low-density amorphous InGaZnO4 (4.75 g/cm³), O atom (bonded to 2 Ga and 1 Zn; 3.93 Å from the defect) at an O vacancy holding one H (charge -1; as H on metal; the missing O was bonded to 3 In; nearest metals In at 1.6 Å, In at 1.9 Å, In at 2.1 Å, Zn at 3.0 Å and Zn at 3.3 Å) by DFT-r2SCAN (remark: such values missed their lab check; a learned potential made the glass; it may ionize in a larger cell; metals trap two of the electrons, and in HSE06 such forms are almost never as stable as charge +1) -> ¹⁷O C_Q 5.30 MHz, η_Q 0.47